Calculated properties

## boron subphosphide (B6P) (space group #166)
r²SCAN results
mean on site force constant (B): 372 N/m
mean on site force constant (P): 400 N/m

## Ga7Te10 (space group R32)
r2SCAN+rVV10 results
mean on site force constant (Ga): 124 N/m
mean on site force constant (Te): 106 N/m

## CrRhAs (space group #189)
r²SCAN results
mean on site force constant (Cr): 90 N/m
mean on site force constant (Rh): 162 N/m
mean on site force constant (As): 184 N/m

## H2SeO4 (space group #19)
r2SCAN+rVV10 results
mean on site force constant (H): 200 N/m
mean on site force constant (Se): 955 N/m
mean on site force constant (O): 345 N/m

## BaCaMgBi2 (space group #36)
r2SCAN+rVV10 results
mean on site force constant (Ba): 49 N/m
mean on site force constant (Ca): 59 N/m
mean on site force constant (Mg): 65 N/m
mean on site force constant (Bi): 74 N/m

## τ-boride Zr2Ni21B6
r²SCAN results
mean on site force constant (Zr): 180 N/m
mean on site force constant (Ni): 175 N/m
mean on site force constant (B): 161 N/m

## PdSiSeS2 (space group C2/m)
r2SCAN+rVV10 results
mean on site force constant (Pd): 191 N/m
mean on site force constant (Si): 272 N/m
mean on site force constant (Se): 173 N/m
mean on site force constant (S): 172 N/m

## Ti3GaC2 (space group #194)
r²SCAN results
mean on site force constant (Ti): 273 N/m
mean on site force constant (Ga): 80 N/m
mean on site force constant (C): 264 N/m

## TaFeRuGa (space group #216)
r²SCAN results
mean on site force constant (Ta): 270 N/m
mean on site force constant (Fe): 185 N/m
mean on site force constant (Ru): 281 N/m
mean on site force constant (Ga): 161 N/m

## ScInS3 (space group #11)
r2SCAN+rVV10 results
mean on site force constant (Sc): 130 N/m
mean on site force constant (In): 160 N/m
mean on site force constant (S): 123 N/m

## α-silver metavanadate
r²SCAN results
mean on site force constant (Ag): 64 N/m
mean on site force constant (V): 722 N/m
mean on site force constant (O): 229 N/m

## NiIr2F9 (space group #150)
r2SCAN+U results
mean on site force constant (Ni): 137 N/m
mean on site force constant (Ir): 696 N/m
mean on site force constant (F): 154 N/m

## Ba3Te2S (space group #164)
r2SCAN+rVV10 results
mean on site force constant (Ba): 63 N/m
mean on site force constant (Te): 61 N/m
mean on site force constant (S): 49 N/m

## Sc3S (space group #63)
r²SCAN results
mean on site force constant (Sc): 104 N/m
mean on site force constant (S): 103 N/m

## Mn3In2F8 (space group C2/m)
r2SCAN+U+rVV10 results
mean on site force constant (Mn): 172 N/m
mean on site force constant (In): 51 N/m
mean on site force constant (F): 78 N/m

## Ba3Si6O12N2 (space group P-3)
r²SCAN results
mean on site force constant (Ba): 81 N/m
mean on site force constant (Si): 717 N/m
mean on site force constant (O): 320 N/m
mean on site force constant (N): 483 N/m